DFT results

1. B2 CoFe(110), 11.9 Å film: r2SCAN (remark: doubtful: it includes the strain energy of another functional's geometry) surface energy 2.6 J/m2
2. Cd1 S1 Se4 Zn4(100) (Imm2, orthorhombic), 6.1 Å film: PET-OMAD-S+D3(BJ) (machine-learned potential) surface energy 0.7 J/m2
3. CaF2-type AuIn2(110), 7.1 Å film: PET-OMAD-S (machine-learned potential) surface energy 0.7 J/m2
4. anatase TiO2(110), 5.3 Å film: PBEsol surface energy 1.1 J/m2 [measured: TiO2 (anatase, I41/amd): mean surface energy 0.7 J/m²]
5. Ge1 O6 Te2(010) (P21/c, monoclinic), 10.3 Å film: SevenNet-0 (machine-learned potential) surface energy 0.6 J/m2
6. Ge1 Mg1 N2(11-20) (P3m1, trigonal), 11.2 Å film: PBE (remark: doubtful: it includes the strain energy of another functional's geometry) surface energy 1.0 J/m2
7. hexagonal Na3Bi(0001) (P63/mmc, hexagonal), 19.2 Å film: r2SCAN surface energy 0.3 J/m2
8. Mo1 P1(11-20) (P-6m2, hexagonal), 9.7 Å film: optB88-vdW (remark: doubtful: it includes the strain energy of another functional's geometry) surface energy 2.6 J/m2
9. HfSiC2 (R3m), (11-20) surface, 8.2 Å film: PBEsol (remark: doubtful: the cell, or its vacuum, may be too small for this result) surface energy 1.6 J/m2
10. Nb1 O4 Ti1(100) (Cmmm, orthorhombic), 9.9 Å film: PBE surface energy 0.8 J/m2
11. half-Heusler MnCoSb(110) (F-43m, cubic), 8.2 Å film: MACE-MPA-0 (machine-learned potential) surface energy 1.1 J/m2
12. Co1 P1 W1(001) (Pnma, orthorhombic), 10.0 Å film: LDA (remark: doubtful: it includes the strain energy of another functional's geometry) surface energy 2.9 J/m2
13. S1 Se1 Sn1(110) (Imma, orthorhombic), 8.0 Å film: r2SCAN surface energy 0.3 J/m2
14. Se2 Zr1(100) (P21/c, monoclinic), 12.8 Å film: MACE-MPA-0 (machine-learned potential) surface energy 0.3 J/m2
15. C1 Ge1 Si2(11-20) (R3m, rhombohedral), 10.1 Å film: BLYP (remark: doubtful: it includes the strain energy of another functional's geometry) surface energy -0.2 J/m2
16. Al1 In1 O3(10-10) (P63/mmc, hexagonal), 8.5 Å film: PET-OMAD-S+D3(BJ) (machine-learned potential) surface energy 1.4 J/m2